First-principles data

- Pt2Se3 (C2/m), neutral Se vacancy, Se-rich: r2SCAN meta-GGA defect formation energy 0.8 eV
- Li2S4SiZn (I-4, No. 82): r2SCAN meta-GGA calculated band gap 3.8 eV [experiment: Li2S4SiZn (orthorhombic): band gap = 3.9 eV]
- Al3ZnZr2(10-11) surface (R-3m, No. 166): r2SCAN meta-GGA surface energy 1.8 J/m²
- B2CIr2La (I4/mmm, No. 139): r2SCAN meta-GGA net moment 0.0 μB per atom
- BaSr2O3 (P-3m1), interstitial Cu: the study of a defect (r²SCAN, against HSE06's band edges) defect's formation energy in mid-gap, under the growth that favours it 2.53 eV, interstitial's formation energy in mid-gap, from its element 2.53 eV
- Au7Ca13(11-20) surface (R-3, No. 148): the study of adsorption in HSE06 (starting from r²SCAN's structures) adsorption energy of H by HSE06 -0.502 eV
- Heusler AlFe2Ti(110) surface, slab: large: r2SCAN meta-GGA adsorption energy of F by r2SCAN -1.871 eV
- CdGaNO (Pna21, No. 33): HSE06 hybrid DFT calculated band gap 1.7 eV
- X2-scandium oxyorthosilicate: r2SCAN meta-GGA bulk modulus 134 GPa
- CoSiTi(101) surface (Pnma, No. 62): r2SCAN meta-GGA (remark: on (101), with the saddle 0.69 eV below the gas) barrier to splitting gaseous NH3 in r2SCAN 0.00 eV
- Sc5Te3(0001) surface (P63/mcm, No. 193): r2SCAN meta-GGA surface energy 0.7 J/m²
- BiCaTl2(111) surface (P4/mmm, No. 123): r²SCAN+rVV10 surface energy 0.5 J/m²
- ordered Hf0.5Zr0.5C (P4/mmm, No. 123): r2SCAN meta-GGA net moment 0.0 μB per atom
- Ag2Lu(110) surface (I4/mmm, No. 139): r2SCAN meta-GGA surface energy 1.1 J/m²
- RuGa15Bi8P8 (P1): r²SCANh volume 25 Å³ per atom
- Al2Ca2O9Sn2 (Pbcn, No. 60): HSE06 hybrid DFT calculated least direct gap 4.84 eV, calculated band gap with spin-orbit coupling 4.84 eV